DFT results

Within HSE, H_i defect in amorphous In-W oxide, cation ratio In:W = 14:1 (N = 156 atoms, sample 1, EF − E_CBM = 0, with respect to ½H₂) (remark: a learned potential made the glass; the activation energy is too high, to judge by measurements) is found to have a lowest formation energy plus long-range migration barrier (charge +1) of -0.04 eV.

the reaction SiHF2* → SiHF* + F* on Ni/Si-terminated NiSi(111) was studied in RPBE//rev-vdW-DF2 (remark: the saddle has no imaginary mode on a rigid slab), where its activation barrier from the adsorbed reactant equals 0.76 eV.

Within ωB97M-V//r2SCAN+rVV10, SOCl₂ adsorbate on the (101) surface of α-cristobalite SiO₂ with a single silanol coverage of 4.9 per nm² (adsorbed as the whole molecule, 0.61 per square nanometre) (remark: the same calculation in r2SCAN+rVV10 missed its lab check) is found to have an adsorption energy (negative if bound) of -0.56 eV.

the reaction RhCl2* → RhCl* + Cl* on Rh(211) was studied in r2SCAN+rVV10//rev-vdW-DF2 (remark: the same calculation in rev-vdW-DF2 missed its lab check; the slab's lower magnetic state isn't used), where its activation barrier from the adsorbed reactant equals 0.13 eV.